| Crystal | Symmetry | Case | Functional | Remark | Result |
|---|---|---|---|---|---|
| HfZrO4 | Cmmm | Cr on Hf's site | r2SCAN with HSE06 band edges | less sure for a partly filled d or f shell; the host's gap may be too narrow; this method missed its lab check | transition level above valence band (-1/-2) 4.56 eV; transition level below conduction band (-1/-2) 0.74 eV |
| wurtzite GaN | - | vacancy–O complex (VGa–ON), charge-state-specific ground-state geometry | HSE06 | the spin is unsure; not checked against measurements | relaxation volume (charge 0) 2.6 Å³; slope of the formation energy with tensile biaxial strain in the (001) plane (charge 0) -62 meV/%; slope of the formation energy with tensile strain under uniaxial stress along [100] (charge 0, minimum over orientations) -32 meV/%; slope of the formation energy with tensile strain under uniaxial stress along [100] (charge 0, maximum over orientations) 0 meV/% |
| AB-type thermal ALD of IrSi (A = Ir(CH2CHCH2)3, B = SiH2Cl2) on Si-terminated IrSi(011) (cell axes b < a < c) | - | doses: 10 Pa for 2 s then 100 Pa for 10 s, with 5 s purges | a mean-field microkinetic model on optB88-vdW//rev-vdW-DF2 (worse than guessing on published processes) | this model missed its lab check; growth from the precursor alone may be false; the model has no sink for the precursor's carbon, so any that stays limits growth; unlimited, CVD-like growth from an endless supply of gas, off the film's composition, with solid C favoured | net Ir growth per cycle (300 °C) 6.5 atoms/nm²; net Si growth per cycle (300 °C) 0.72 atoms/nm²; net Ir growth per cycle (400 °C) 120 atoms/nm²; net Si growth per cycle (400 °C) 15 atoms/nm² |
| CH2NCH on the Ni/Si-terminated (111) surface of NiSi | - | - | r2SCAN+rVV10//rev-vdW-DF2 | the same calculation in rev-vdW-DF2 missed its lab check | formation energy (against CH4(g), NH3(g) and H2(g)) 2.09 eV |